crystal & space group & functional & remark & total magnetic moment per atom [μB/atom] \\
\hline
magnesium iodide & P4$_2$/mnm, #136 & HSE & - & 0.00 \\
WFeSi & F-43m, #216 & r2SCAN+rVV10 & - & 0.00 \\
ReGaGe & I4mm, #107 & r2SCAN+rVV10 & - & 0.00 \\
Li2SiO3 & C2/m & r²SCAN & - & 0.00 \\
PtGeO$_4$ & Cmmm, #65 & r²SCAN & - & 0.00 \\
MgBeMn$_2$Al$_4$Mo$_3$O$_{16}$ & P3m1, #156 & HSE & - & 0.00 \\
ditellurium pentoxide & P2$_1$/c, #14 & HSE & - & 0.00 \\
TlAsO$_3$ & P2$_1$/c, #14 & r²SCAN & - & 0.00 \\
Ba$_6$Sn$_2$NH & Fm-3m, #225 & r²SCAN & - & 0.00 \\
PbCu$_2$O$_3$ & Pmmn, #59 & r2SCAN+U+rVV10 & - & 0.00 \\
LiZrPtGa & F-43m, #216 & HSE & - & 0.00 \\
MoOs$_3$Al$_2$ & P-3m1, #164 & r2SCAN+rVV10 & - & 0.00 \\
germanium arsenide & R3m, #160 & r2SCAN+rVV10 & - & 0.00 \\
ScPtAl & Cmcm, #63 & BEEF-vdW & - & 0.00 \\
Tl$_2$VO$_4$ & P2$_1$/m, #11 & r2SCAN+U & - & 0.00 \\
Pa2Se & P4/nmm & r²SCAN & the magnetic order is undecided & 0.00 \\